At the DFT-HSE06 level, monoclinic In₄BiSb₃S₁₂ in Pm (remark: doubtful: it includes the strain energy of another functional's geometry) shows an energy of mixing from InSbS3 and InBiS3 in the Pnma structure of 1.023 meV/atom.